Calculated properties

With PBEsol, we obtain for orthorhombic La2NiZn (space group Amm2) (at 4.5 GPa) a maximum first-shell bond length around nickel of 3.039 angstrom and a ΔV/V0 of -8.968 %. Calculations on KNaTa2O6 (space group Fm-3m) (-3% biaxial strain in the (001) plane) with HSE06 yield a theoretical density of 7.279 g/cm^3, an average nearest-neighbour interatomic distance of 2.099 angstrom, a shortest bond length from Ta to its first coordination sphere of 1.923 angstrom, a maximum first-shell bond length around tantalum of 2.005 angstrom and a lattice strain perpendicular to the (001) planes of 1.128 %.